HfZr2PtSe8 [C2/m] by HSE06+D3(BJ) (remark: doubtful: it includes the strain energy of another functional's geometry) → energy relative to the P2/m order 39.83 meV/atom
Li₂CdPbO₄ [Cmmm] by MS0 (remark: doubtful: it includes the strain energy of another functional's geometry) → energy relative to the P2/m order 6.931 meV/atom